RbNiInCl6 in P312 was studied in r²SCAN+rVV10, where its net magnetic moment μ equals 0.22 Bohr magnetons per atom.
a (110)-oriented Ti2CoZn surface in P4/mmm (6.3-Å-thick slab) was studied in r2SCAN, where its net magnetic moment μ equals 0.12 Bohr magnetons per atom.
Within vdW-DF2, Np2Pt2In in P4/mbm (remark: not the ground state) is found to have a net magnetic moment μ of 1.47 Bohr magnetons per atom.
Pd8Ni3Pt in P1 was studied in HSE06, where its net magnetic moment μ equals 0.53 Bohr magnetons per atom.
a (110)-oriented Fe4Co3PtNi2 surface in P4mm (6.0-Å-thick slab) was studied in PBEsol, where its net magnetic moment μ equals 1.83 Bohr magnetons per atom.
Within r2SCAN, a (001)-oriented Ni8Sb surface in I4/mmm (5.4-Å-thick slab) is found to have a net magnetic moment μ of 0.51 Bohr magnetons per atom.
Within HSE06+D3(BJ), TaFeTe2 in P3m1 is found to have a net magnetic moment μ of 0.25 Bohr magnetons per atom.
a (100)-oriented NaMn3O6 surface in C2/m (9.4-Å-thick slab) was studied in HISS, where its net magnetic moment μ equals 1.00 Bohr magnetons per atom.